Na6O2S (P-31m, no. 162) by PBEsol → mean atomic volume 20.2 Å^3/atom
ordered Ba0.5Ca0.5ZnGa (P-3m1, no. 164) by r²SCAN → room-temperature resistivity 35.5 μΩ·cm
SrO (strontium monoxide) (F-43m, no. 216), keeping the BaO lattice by HSE06 → calculated Eg (direct) 3.895 eV; vs lab value: unstrained SrO (NaCl type, Fm-3m): smallest direct gap = 5.79 eV (single crystal, 2 K, direct gap at X point)
Sn3CdZn2O6 (P3m1, no. 156) by r²SCAN → density of states N(E) averaged over approximately EF ± 0.4 eV 0.173 states/eV per atom
MgPtIn (I4mm, no. 107) by rMS-RPBEl → formation energy -0.54 eV atom⁻¹
BaTe (barium monotelluride) (Pm-3m, no. 221), at 1.5 GPa by PBEsol → calculated VBM–CBM gap 0.54 eV
LaCoIn5 (P4/mmm, no. 123) by optB86b-vdW → formation energy -0.30 eV atom⁻¹
GaAl3BAs5 (R3m, no. 160) by PBEsol → mean atomic volume 21.0 Å^3/atom
ordered Hg0.25Mg0.75S0.75Te0.25 (R3m, no. 160) by SevenNet-l3i5 (machine-learned potential) → G_VRH 14.89 GPa, E_VRH 40.37 GPa, C11 69.01 GPa, C12 36.38 GPa, C13 33.22 GPa, C33 74.91 GPa
ordered In0.4Al0.6P0.8As0.2 (R3m, no. 160) by WC (remark: doubtful: it includes the strain energy of another functional's geometry) → formation energy -0.39 eV atom⁻¹
TiCuGe (P4/nmm, no. 129) by r²SCAN → calculated VBM–CBM gap 0.00 eV
SiGeO4 (P1), at 6 GPa by HSE06 → mean atomic volume 11.7 Å^3/atom